Calculations on Mg4Hf (I4/mmm) with r²SCAN yield an Im ε$_{inter}$ at ħω = 0.5 eV of 44, an Im ε$_{inter}$ at ħω = 0.75 eV of 38, an Im ε$_{inter}$ at ħω = 1 eV of 53, an Im ε$_{inter}$ at ħω = 1.25 eV of 57, an Im ε$_{inter}$ at ħω = 1.5 eV of 46 and an Im ε$_{inter}$ at ħω = 2 eV of 29.